[GGA-PBEsol] shirokshinite (KNaMg2Si4O10F2): theoretical minimum vertical gap between the valence and conduction bands = 5.27 eV
[r2SCAN+U] Ca2MnTiO6 (P21/c) (remark: without scattering by spins): lattice thermal conductivity along the a axis at 300 K from the Boltzmann transport equation with r2SCAN+U = 6.91 W/(m·K), lattice contribution to the thermal conductivity along b at 300 K (Peierls–Boltzmann equation, r2SCAN with a Hubbard U correction) = 6.77 W/(m·K), lattice thermal conductivity along the c axis at 300 K (BTE, r2SCAN+U) = 7.22 W/(m·K), phonon thermal conductivity κ_ph in the direction where it is highest, from the Boltzmann equation with r2SCAN+U at 300 K = 7.52 W/(m·K), r2SCAN+U BTE mean phonon thermal conductivity at 300 K neglecting phonon-isotope scattering = 7.09 W/(m·K)
[r²SCAN] spinel CdCr2S4 (Fd-3m): bulk modulus B_0 = 89 GPa
[G0W0 from PBEsol] FePd2 (I41/amd): G0W0/PBEsol hot-electron lifetime at 2 eV = 2.2 fs, electron IMFP at 2 eV from PBEsol-based G0W0 = 1.9 nm, electron IMFP at 5 eV from PBEsol-based G0W0 = 1.5 nm, quasihole lifetime at 2 eV from one-shot GW on top of PBEsol = 3.3 fs, hole inelastic mean free path at 2 eV (G0W0 on top of PBEsol) = 0.7 nm, ratio of majority-spin to minority-spin electron inelastic mean free paths at 2 eV (G0W0 on PBEsol) = 11.7
[perturbation theory (r2SCAN+U)] NaGaW2O8 (P2/c): high-frequency dielectric constant used as input to AMSET = 4.0
[r²SCAN] Pr3In2Sn3 (Cmcm): λ × mean-squared phonon energy = 39.5 meV², α²F-weighted log-average phonon energy from r2SCAN = 10.7 meV
[phonons at Γ and the response to a field (r2SCAN+rVV10)] BiInTe (Pnma): static relative permittivity supplied to AMSET = 18.3, effective energy of the polar optical phonons = 17 meV
[HSE06, on the structure from r2SCAN, of the electrons alone, at long wavelengths] MnCN2 (R-3m): birefringence = 0.740, refr. index = 2.095
[a photodiode's simulation (drift-diffusion, with HSE06's gap and carriers and r2SCAN+rVV10's spectrum)] half-Heusler ScRhTe: photodetector bandwidth = 18.18 GHz, efficiency-bandwidth product = 18.17 GHz, saturation photocurrent density = 1509.5 A/cm², quantum efficiency at a wavelength of 850 nm = 100 %
[r2SCAN+rVV10] In2Se2S(110) slab (I41md) (remark: perhaps lowered by a distortion): surface energy σ = 0.46 J/m²
[r²SCAN] Ca4MnO5 (I4/m): modulus of rigidity = 77 GPa, Young modulus = 192 GPa
[HSE06, on the structure from r2SCAN] MgCrO4 (Cmcm): ε_∞ (HSE06) = 3.34
[r²SCAN] KWSbO6 (Ima2): κ_ph,a (300 K, r2SCAN BTE) = 2.67 W/(m·K), lattice thermal conductivity along the b axis at 300 K (BTE, r2SCAN) = 2.37 W/(m·K), phonon thermal conductivity along the c axis at 300 K from r2SCAN Boltzmann transport calculations = 1.81 W/(m·K), r2SCAN BTE mean free path Λ_50 at 50% thermal conductivity accumulation at 300 K = 10.0 nm, Tr(κ_L)/3 of the isotopically pure material at 300 K (BTE, r2SCAN functional) = 2.29 W/(m·K), four-phonon (4ph) share of scattering among the phonons responsible for heat transport at 300 K from the Peierls–Boltzmann equation in r2SCAN = 15.5 %
[r2SCAN+rVV10] LaNdTe3 (Pnma) (remark: 4f levels left out): theoretical VBM–CBM gap = 0.39 eV
[Boltzmann equation in r2SCAN] CaGeTe2 (R-3m), temperature: 300: mean relative spectral width of the phonon modes at 300 K from Boltzmann transport theory at the r²SCAN level = 26.40 %
[r²SCAN] La3ZnCrS7 (P63): r2SCAN BTE mean free path Λ_50 at 50% thermal conductivity accumulation at 300 K = 46.1 nm, four-phonon (4ph) share of scattering among the phonons responsible for heat transport at 300 K from the Peierls–Boltzmann equation in r2SCAN = 4.3 %
[G0W0 from r2SCAN] Ta4SiC2 (Cmcm): G0W0 electron lifetime at 2 eV = 10.2 fs, G0W0 electron inelastic mean free path at 2 eV = 3.7 nm, G0W0 electron inelastic mean free path at 5 eV = 0.7 nm, G0W0 quasiparticle lifetime of holes 2 eV below the Fermi level = 10.4 fs, hot-hole inelastic mean free path λ_h at 2 eV from one-shot GW = 3.3 nm
[r²SCAN] Ba2YAs3 (C2/m): volume per atom = 32.6 Å³ per atom
[r2SCAN with the coupling to phonons] La3RuAg (Pnma): Sommerfeld coefficient γ (r2SCAN, SOC-corrected where applicable) = 18.26 mJ/(mol K²)
[r²SCAN] CsPO2F2 (Pnma), (211) surface: surface energy σ = 0.14 J/m²
[HSE] Mn7Si3O14 (P21): theoretical minimum vertical gap between the valence and conduction bands = 2.20 eV
[GGA-PBEsol] Nb5Rh (Cmmm): crystal density = 9.37 g/cm^3, E_hull (compound itself excluded from the hull) = 18 meV atom⁻¹, density of states at the Fermi energy = 0.82 per eV per atom
[r²SCAN] aragonite-type SrCO3: bulk modulus B_0 = 65 GPa [measured: bulk modulus 59 GPa (strontianite (aragonite type), single crystal, 298 K, adiabatic, from single-crystal stiffnesses, Brillouin spectroscopy)]
[r²SCAN] antiperovskite Ti3InC: bulk resistivity at room temperature = 43.1 μΩ cm